- interstitial H in non-crystalline InGaZnO4, 168-atom model no. 6, EF = E_CBM, chemical potential from ½H2: r²SCAN (remark: a learned potential made the glass; the activation energy is too high, to judge by measurements) sum of the lowest formation energy and the long-range migration barrier, charge +1 0.20 eV
- interstitial H in amorphous In-Ga-Mg oxide (In:Ga:Mg = 1:1:1), 154-atom sample no. 4, Fermi level at the conduction band minimum, against ½H2: HISS (remark: a learned potential made the glass; the activation energy is too high, to judge by measurements on In-Ga-Zn oxides) sum of the lowest formation energy and the long-range migration barrier, charge +1 0.90 eV
- H interstitial in amorphous In-Ga-Zn-O (In:Ga:Zn = 3:1:2), 168-atom model no. 3, EF = E_CBM, chemical potential from ½H2: DD-PBE0 (remark: a learned potential made the glass; the activation energy is too high, to judge by measurements; corrected for the glass's own relaxation) sum of the lowest formation energy and the long-range migration barrier, charge +1 0.41 eV
- H_i in a-In-Si-O (In:Si = 5:1), sample-averaged, EF = CBM, ½H2 reference: HSE06 (relaxed in HSE06) (remark: a learned potential made the glass; the activation energy is too high, to judge by measurements on In-Ga-Zn oxides) sum of the lowest formation energy and the long-range migration barrier, charge +1 0.07 eV
- H interstitial in amorphous In-Ga-Zn-O (In:Ga:Zn = 4:1:1), 174-atom model no. 3, EF = E_CBM, chemical potential from ½H2: HISS (remark: a learned potential made the glass; the activation energy is too high, to judge by measurements) sum of the lowest formation energy and the long-range migration barrier, charge +1 0.31 eV
- interstitial H in amorphous In-Al-Zn oxide (In:Al:Zn = 3:1:2), 154-atom sample no. 4, Fermi level at the conduction band minimum, against ½H2: HSE06 (relaxed in HSE06) (remark: a learned potential made the glass; the activation energy is too high, to judge by measurements on In-Ga-Zn oxides) sum of the lowest formation energy and the long-range migration barrier, charge +1 0.25 eV